First-principles data

When a Zn atom (bonded to 4 O; 3.28 Å from the defect) at an O vacancy holding two H (charge 0; as two H on metals; the missing O was bonded to 3 In and 1 Zn; nearest metals Zn at 2.1 Å, In at 2.2 Å, In at 2.3 Å, In at 2.5 Å and Zn at 3.1 Å) in amorphous In-Ga-Zn oxide (In:Ga:Zn = 4:2:3) is calculated with r²SCAN (remark: not checked against measurements; a learned potential made the glass; with the core hole its sign may differ), the initial-state ΔBE(Zn 1s) vs. the Zn mean in the defect-free film is 0.30 eV and the Zn 1s BE shift (initial state only, same atom, defective minus pristine) is 0.02 eV. We ran r²SCAN on a Zn atom (bonded to 5 O; 3.87 Å from the defect) at an O vacancy holding two H (charge 0; as two H on metals; the missing O was bonded to 4 Zn; nearest metals Zn at 1.7 Å, Zn at 1.8 Å, Zn at 2.8 Å, Zn at 2.9 Å and Zn at 3.7 Å) in amorphous Ga-Zn mixed oxide with a molar Ga-to-Zn ratio of 1:5 (remark: not checked against measurements; a learned potential made the glass; with the core hole its sign may differ) and found that its initial-state ΔBE(Zn 1s) vs. the Zn mean in the defect-free film is -0.38 eV and its Zn 1s BE shift (initial state only, same atom, defective minus pristine) is -0.13 eV. We ran r²SCAN on a Zn atom (bonded to 4 O; 2.77 Å from the defect) at an O vacancy holding one H (charge +1; as H on metal; the missing O was bonded to 2 In and 2 Zn; nearest metals Zn at 1.8 Å, Zn at 2.3 Å, In at 2.5 Å, In at 2.6 Å and Zn at 2.8 Å) in amorphous In-Zn mixed oxide with a molar In-to-Zn ratio of 1:3 (remark: not checked against measurements; a learned potential made the glass; without the cell's charged background, about 0.2 eV higher per unit of positive charge; with the core hole its sign may differ) and found that its initial-state ΔBE(Zn 1s) vs. the Zn mean in the defect-free film is 0.17 eV and its Zn 1s BE shift (initial state only, same atom, defective minus pristine) is 0.12 eV. We ran r²SCAN on a Zn atom (bonded to 4 O; 3.45 Å from the defect) at interstitial H (charge -1; as a hydroxyl; nearest metals Zn at 2.5 Å, In at 2.7 Å, Ga at 2.8 Å, In at 2.8 Å and In at 3.0 Å) in amorphous In-Ga-Zn-O (In:Ga:Zn = 1:3:2) (remark: not checked against measurements; a learned potential made the glass; metals trap two of the electrons, and in HSE06 such forms are almost never as stable as charge +1; includes a lasting rearrangement of the glass; without the cell's charged background, about 0.2 eV higher per unit of positive charge; with the core hole its sign may differ) and found that its initial-state ΔBE(Zn 1s) vs. the Zn mean in the defect-free film is 0.23 eV and its Zn 1s BE shift (initial state only, same atom, defective minus pristine) is 0.28 eV.